Simulation summary

r²SCAN shifted to the HSE06 gap gives Rb2SnO2 (space group P212121) a photon energy hν at the 1 per micron onset of direct absorption of 3.02 eV, a calculated energy difference ΔE (absorption onset minus band gap) of 0.00 eV, a photon energy hν at the 10 per micron onset of direct absorption of 3.34 eV, a direct-transition absorption coefficient α(589 nm) of 0.00 per μm and a photovoltaic efficiency limit of a 0.5 μm film from direct optical transitions of 4.2 %. r2SCAN gives CeY₂N₃ (cerium yttrium nitride) (space group #164) a N_5d(E_F) of Ce in states/(eV·Ce atom) of 0.20, a N_4f(E_F) of Ce in states/(eV·Ce atom) of 1.34, a N_4d(E_F) of Y in states/(eV·Y atom) of 0.16 and a N_2p(E_F) of N in states/(eV·N atom) of 0.028. r²SCAN+rVV10 gives PuH₂Cl (space group #166) an EFG V_zz (Cl) of 0.82 ×10²¹ V/m², an EFG asymmetry parameter η at the Cl site of 0.00, a Cl quadrupolar coupling constant C_Q (absolute value) of 1.61 MHz and a highest Cl NQR frequency of 0.806 MHz. r2SCAN predicts that the Ca-Cu-Sn compound CaCu₂Sn (space group #194) (remark: metallic, and in good metals electrons carry most of the heat) has a ratio of bulk modulus to shear modulus of 1.76, a speed of sound (longitudinal) of 4.09 km/s, a S-wave velocity V_S of 2.33 km/s, a Debye velocity of 2.58 km/s, a T_Debye of 281 K and a glass limit of κ_lat of 0.65 W/(m K). r2SCAN predicts that BaRu2P2 (space group I4/mmm) has a single-crystal elastic constant C11 of 212 GPa, a single-crystal elastic constant C12 of 93.1 GPa, a single-crystal elastic constant C13 of 57.2 GPa, a single-crystal elastic constant C33 of 108 GPa, a single-crystal elastic constant C44 of 34.1 GPa and a single-crystal elastic constant C66 of 116 GPa. r²SCAN+rVV10 gives RbAgRuBr6 (space group C2) a heat of formation of -0.7 eV atom⁻¹. r²SCAN + spin-orbit coupling predicts that Ba3Ag2Te4 (space group C2/m) has an energy separation of the spin-split valence bands of 0.00 meV, a VB spin-splitting coefficient α of 0.00 eV Å, a spin splitting of the conduction band of 0.00 meV and a CB spin-splitting coefficient α of 0.00 eV Å. r2SCAN predicts that InTi₃N₂ (indium titanium nitride) (space group #194) has a CIELAB lightness L* of 80, a CIE 1976 a* coordinate of 2, a b* value of 1 and a colour coordinate C* (CIELAB) of 3. r2SCAN predicts that ZnSb₂O₄ (space group #135) has a DOS effective mass m_d* of the conduction band of 4.0 mₑ, an effective density of states at the conduction band edge at 300 K of 2e+20 cm^-3, an energy separation between the two lowest conduction bands of 0.00 eV, a m_h* of 2.1 mₑ, a density of states effective mass of holes of 5.8 mₑ and an effective DOS N_v (T = 300 K) of 3.5e+20 cm^-3. r²SCAN+rVV10 predicts that ordered Cs₀.₅K₀.₅CdAs (space group #99) has a shortest Cd–As bond length of 2.78 Å, a shortest K–As bond length of 3.42 Å and a shortest Cs–As bond length of 3.57 Å. HSE06 predicts that CsVI₃ (cesium vanadium iodide) (space group #194) has a largest unsigned sphere-projected magnetic moment among vanadium sites of 2.67 μ_B. Measurements on CsVI3 (P63/mmc) find an ordered moment of 1.64 μB (CsNiCl3 type, for V, neutron diffraction). r²SCAN+U predicts that pseudobrookite TiFe₂O₅ has a separation of the two highest valence bands in the VBM spin channel of 0.00 eV. r2SCAN gives the Sc-Pt-Ga compound Sc₄PtGa₃ (space group #123) a plasma energy of 3.43 eV, a r.m.s. Fermi speed of 4.96 ×10⁵ m/s, a resistivity–mean free path product (ρλ) of 21.8 ×10⁻¹⁶ Ω m², a ħω_p,min of 2.42 eV, a max. plasma freq. of 3.84 eV and a best-axis ρλ of 17.9 ×10⁻¹⁶ Ω m². r2SCAN predicts that Ba3PtAu (space group C2/m) has a cell volume per atom of 36 A^3/atom. r2SCAN gives the Ir-Cu-Sn compound Ir₂CuSn₄ (space group #166) (remark: metallic, and in good metals electrons carry most of the heat) a ratio of bulk modulus to shear modulus of 2.92, a speed of sound (longitudinal) of 3.95 km/s, a S-wave velocity V_S of 1.92 km/s, a Debye velocity of 2.15 km/s, a T_Debye of 235 K and a glass limit of κ_lat of 0.58 W/(m K). r2SCAN gives NaLuC₂O₆ (space group #15) a mean atoms-in-molecules (AIM) basin volume for Na of 8.8 Å^3, a mean atoms-in-molecules (AIM) basin volume for Lu of 12.1 Å^3, a mean atoms-in-molecules (AIM) basin volume for C of 3.2 Å^3 and a mean atoms-in-molecules (AIM) basin volume for O of 15.6 Å^3. r2SCAN gives Ga₂AlCrSe₆ (gallium aluminum chromium selenide) (space group #15) a net magnetic moment μ of 0.0 μB per atom. r²SCAN+rVV10 predicts that C₄H₁₁N₉O₈ (space group #2) has a shortest H–O bond length of 0.97 Å, a shortest H–N bond length of 1.04 Å, a shortest O–N bond length of 1.22 Å and a shortest C–N bond length of 1.31 Å. r2SCAN gives TaPdPt2 (space group Pmmn) a rigidity modulus of 96.8 GPa, a modulus of elasticity in tension of 259 GPa, a lateral contraction ratio ν of 0.34, a ρ of 18.2 g/cc, a bulk modulus of 267 GPa and a Ranganathan–Ostoja-Starzewski anisotropy index of 0.43. r²SCAN+rVV10 predicts that Rb₂CdNp₃S₈ (rubidium cadmium neptunium sulfide) (space group #8) has an occupied Np 5f band center relative to the valence band maximum of -0.79 eV, a 3p orbital population per S atom (occupied states) of 4.6 and an occupied S 3p band center relative to the valence band maximum of -2.04 eV. r2SCAN predicts that the Zr-In compound Zr₄In₃ (space group #191) has a heat of formation of -0.4 eV atom⁻¹. r2SCAN gives Sc2SbSe (space group P4/mmm) a single-crystal elastic constant C11 of 134 GPa, a single-crystal elastic constant C12 of 69.7 GPa, a single-crystal elastic constant C13 of 25.8 GPa, a single-crystal elastic constant C33 of 182 GPa, a single-crystal elastic constant C44 of 34.7 GPa and a single-crystal elastic constant C66 of 77.3 GPa. r²SCAN shifted to the HSE06 gap predicts that Bi₂C₃O₉ (space group #199) has a photon energy hν at the 10 per micron onset of direct absorption of 5.51 eV, a direct-transition absorption coefficient α(589 nm) of 0.00 per μm and a photovoltaic efficiency limit of a 0.5 μm film from direct optical transitions of 0.0 %. HSE06 predicts that CaCu₃V₄O₁₂ (calcium copper vanadium oxide) (space group #148) has a m_e* (lightest direction) of 0.66 mₑ, an electron effective mass along the heaviest direction of 1.4 mₑ, a DOS effective mass m_d* of the conduction band of 0.76 mₑ, an effective density of states at the conduction band edge at 300 K of 1.7e+19 cm^-3, a m_h* of 3.7 mₑ and an effective mass of holes m_h along the lowest-mass direction of 3.5 mₑ. r2SCAN gives the Y-Pd-Zn-Al compound YPd₄Zn₂Al (space group #166) a hyperbolic bandwidth of 0.00 eV and an avg. Im ε_inter for λ from 800 to 2500 nm of 29. r2SCAN gives Pd₈Au₂S (palladium gold sulfide) (space group #2) a N_4d(E_F) of Pd in states/(eV·Pd atom) of 0.45, a N_5d(E_F) of Au in states/(eV·Au atom) of 0.14 and a N_3p(E_F) of S in states/(eV·S atom) of 0.49. r²SCAN+rVV10 gives C₅H₆N₂O₂S (space group #2) an EFG V_zz (S) of -21.2 ×10²¹ V/m², an EFG asymmetry parameter η at the S site of 0.80, a S quadrupolar coupling constant C_Q (absolute value) of 35.6 MHz and a highest S NQR frequency of 19.6 MHz. r2SCAN gives the Ti-Ir-Pd compound Ti₆Ir₅Pd (space group #12) a mean atoms-in-molecules (AIM) basin volume for Ti of 9.2 Å^3, a mean atoms-in-molecules (AIM) basin volume for Ir of 21.2 Å^3 and a mean atoms-in-molecules (AIM) basin volume for Pd of 18.2 Å^3. r2SCAN gives Ta3SnC2 (space group P63/mmc) a mean atoms-in-molecules (AIM) basin volume for Ta of 13.0 Å^3, a mean atoms-in-molecules (AIM) basin volume for Sn of 22.6 Å^3 and a mean atoms-in-molecules (AIM) basin volume for C of 11.3 Å^3. r2SCAN predicts that Ag4CuSn3Se8 (space group C2/m) has a g(E_F) of 0.28 per eV per atom. r²SCAN+rVV10 shifted to the HSE06 gap gives C₄H₁₀BN₃ (space group #14) a photon energy hν at the 1 per micron onset of direct absorption of 6.21 eV, a calculated energy difference ΔE (absorption onset minus band gap) of 0.09 eV, a photon energy hν at the 10 per micron onset of direct absorption of 6.28 eV, a direct-transition absorption coefficient α(589 nm) of 0.00 per μm and a photovoltaic efficiency limit of a 0.5 μm film from direct optical transitions of 0.0 %. r2SCAN gives Ho₂SiO₄Se (space group #57) an average electron effective mass of 1.50 mₑ.